DFT results

1. Al₄PAsSb₂ (space group R3m, rhombohedral), +1.2% shear strain between [1-100] and [11-20]: HSE mean nearest-neighbour distance 2.493 angstrom, shortest bond length from Sb to its first coordination sphere 2.594 angstrom, longest Sb–X distance (X = first-shell neighbor) 2.659 angstrom
2. Ga₅InP₅Sb (space group P3m1, trigonal), on the lattice of InGa5As5Sb: r²SCAN mean nearest-neighbour distance 2.472 angstrom, avg. NN distance at the P site (4 neighbors) 2.501 angstrom
3. AlYLaAg (space group F4̄3m, cubic), on the lattice of MgLaYAl: r²SCAN mean nearest-neighbour distance 3.277 angstrom, avg. NN distance at the Ag site (8 neighbors) 3.277 angstrom
4. Zn₄CaSe₄Te (space group Imm2, orthorhombic), +3% shear strain between [100] and [010]: r²SCAN mean nearest-neighbour distance 2.530 angstrom, shortest bond length from Ca to its first coordination sphere 2.798 angstrom, longest Ca–X distance (X = first-shell neighbor) 2.800 angstrom
5. ordered Mn₂Ga₀.₅Al₀.₅ (space group Cmmm, orthorhombic), -3.6% biaxial strain in the (001) plane, other dimensions held: r²SCAN mean nearest-neighbour distance 2.319 angstrom, shortest bond length from Ga to its first coordination sphere 2.413 angstrom, longest Ga–X distance (X = first-shell neighbor) 2.751 angstrom
6. Cs2NaIrCl6 (space group Fm-3m), +1.6% uniaxial strain along [110], other dimensions held: r²SCAN mean nearest-neighbour distance 2.670 angstrom, shortest bond length from Cs to its first coordination sphere 3.653 angstrom, longest Cs–X distance (X = first-shell neighbor) 3.711 angstrom
7. MgSrBaB₂S₆ (space group Cm, monoclinic), +2% biaxial strain in the (100) plane, other dimensions held: r²SCAN mean nearest-neighbour distance 2.131 angstrom, shortest bond length from B to its first coordination sphere 1.802 angstrom, longest B–X distance (X = first-shell neighbor) 1.840 angstrom
8. GaVO4 (space group I41/amd), on the lattice of ScVO4: r²SCAN mean nearest-neighbour distance 1.787 angstrom, avg. NN distance at the Ga site (8 neighbors) 2.262 angstrom
9. Al₄TiIr₂ (space group R3̄m, rhombohedral), on the lattice of Ir2CuAl4: r²SCAN mean nearest-neighbour distance 2.487 angstrom, avg. NN distance at the Ti site (14 neighbors) 2.773 angstrom
10. RbNaLiP (space group R3m), on the lattice of RbNaLiAs: HSE mean nearest-neighbour distance 2.917 angstrom, avg. NN distance at the P site (6 neighbors) 2.805 angstrom
11. YCaSb (space group P4/nmm, tetragonal), on the lattice of CaScSb: r²SCAN mean nearest-neighbour distance 3.109 angstrom, avg. NN distance at the Y site (8 neighbors) 3.159 angstrom
12. GaCuMo₂ (space group Pmmm, orthorhombic), on the lattice of V2CuGa: r²SCAN mean nearest-neighbour distance 2.509 angstrom, avg. NN distance at the Mo site (12 neighbors) 2.643 angstrom
13. InPdRuMg (space group F4̄3m, cubic), -2.4% biaxial strain in the (111) plane, other dimensions held: r²SCAN mean nearest-neighbour distance 2.688 angstrom, shortest bond length from In to its first coordination sphere 2.692 angstrom, longest In–X distance (X = first-shell neighbor) 2.740 angstrom
14. InScYN₃ (space group P3m1, trigonal), -3% biaxial strain in the (0001) plane, other dimensions held: r²SCAN mean nearest-neighbour distance 2.276 angstrom, shortest bond length from Sc to its first coordination sphere 2.229 angstrom, longest Sc–X distance (X = first-shell neighbor) 2.276 angstrom
15. chalcostibite copper antimony disulphide (space group Pnma, orthorhombic), +3% uniaxial strain along [100], other dimensions held: r²SCAN mean nearest-neighbour distance 2.342 angstrom, shortest bond length from Cu to its first coordination sphere 2.300 angstrom, longest Cu–X distance (X = first-shell neighbor) 2.319 angstrom
16. Ta2IrPtCu2Al2 (space group P-4m2), on the lattice of Zr2IrPtCu2Al2: r²SCAN mean nearest-neighbour distance 2.721 angstrom, avg. NN distance at the Ta site (8 neighbors) 2.733 angstrom